We ran DFT (r2SCAN) on a Zn atom (bonded to 4 O at 1.97 to 2.02 Å) in amorphous InGaZnO4 of low density (5.53 g/cm³) (defect-free, quenched sample 7) (remark: such values missed their lab check; a learned potential made the glass) and found that its quadrupole coupling C_Q of ⁶⁷Zn is 9.5 MHz and its field-gradient asymmetry η is 0.89.

We ran rev-vdW-DF2//r2SCAN+rVV10 on the reaction Ru(tmm)(CO)3 → Ru(tmm)(CO)2* + CO (Ru(tmm)(CO)3 = tricarbonyl(trimethylenemethane)ruthenium) at a full inhibitor layer of 2,2,6,6-tetramethyl-3,5-heptanedione (enol) (bound by Hthd + OH* → C11H19O2* + H2O; 1.4 per nm²) on amorphous SiO₂ with 4.1×10¹⁴ OH/cm² (1.45 nm² cell) (remark: not checked against measurements; an unconfirmed saddle; one patch of a glass that a learned potential made; the reference layer relaxed to a lower form; the slab has a lower form) and found that its transition-state energy (relative to the separated reactants) is 1.91 eV, its activation barrier (from the adsorbed state) is 2.41 eV and its shift of the transition-state energy by the inhibitor (inhibited less uninhibited surface, each at its best site) is 0.82 eV.